| Formula | Symmetry | System | Functional | Result | experiment |
|---|---|---|---|---|---|
| MgBeTe2 | I-42d, tetragonal | - | r²SCAN | calculated Eg 2.57 eV | - |
| (310) CsAu4Sb12 surface | Im-3, cubic | - | r²SCAN | surface energy σ 0.28 J/m^2 | - |
| ThMg2TlP2N | P4/nmm, tetragonal | - | r²SCAN+rVV10 | formation energy from the elements -1.01 eV per atom | - |
| HgTiTeO6 | Pna21, orthorhombic | - | r²SCAN | total magnetic moment per atom 0.00 μB/atom | - |
| BaSrRh4As4 | Cmmm, orthorhombic | - | r²SCAN | formation energy from the elements -0.91 eV per atom | - |
| EuAg8Hg15B8Se32 | P-4, tetragonal | - | r²SCAN+rVV10 | formation energy from the elements -0.22 eV per atom | - |
| Rh2Ir2Cu | R-3m, rhombohedral | - | r²SCAN | ρ 15.97 g/cm³; E_compound − E_competing phases 36 meV atom⁻¹; atomization energy per atom 5.79 eV per atom; density of states at the Fermi level 0.88 per eV per atom | - |
| Na2ScInSe4 | P2/m, monoclinic | - | DD-RSH-CAM with spin-orbit coupling | calculated Eg 1.80 eV | - |
| Ba4ZrAs4 | P42/nmc, tetragonal | - | r²SCAN+rVV10 | volume 35.2 Å³ per atom | - |
| Ca2MgB12O21 | Pm, monoclinic | - | r²SCAN | volume 8.1 Å³ per atom | - |
| CaAl2SiO6 | P21/c, monoclinic | - | PBEsol, at the ground state's structure | estimated energy separation from the Ce³⁺ 5d state to the conduction band minimum 0.62 eV | - |
| GeSe2 (germanium diselenide) | Fdd2, orthorhombic | - | evGW0 from r²SCAN | minimum vertical QP gap in eigenvalue-only self-consistent GW with fixed W (evGW0) 3.14 eV | GeSe2 (P21/c): band gap = 2.5 eV (crystalline) |
| La2NiGaO6 | P21/c | start: HSE06 | spin-polarised G0W0 from HSE06 (with PBEsol+U's spin-orbit coupling added) | fundamental gap from one-shot GW on top of HSE06 including spin–orbit effects 1.92 eV; conduction band edge spin splitting (HSE06+G0W0 with SOC) 0.18 eV; offset of the lowest unoccupied d level above the conduction band edge from HSE06-based G₀W₀ including spin-orbit coupling 0.00 eV | - |
| InGeSe3 | P-31m | - | a fit to the RPA's screening (on r²SCAN's bands) | inverse screening length 1.21 Å⁻¹ | - |
| K2Si2O5 (potassium disilicate) | Ibam, orthorhombic | - | HSE06 | calculated direct band gap 6.23 eV | - |
| BiGaF8 | C2/m, monoclinic | - | DD-r²SCANH with spin-orbit coupling | calculated Eg 8.19 eV | - |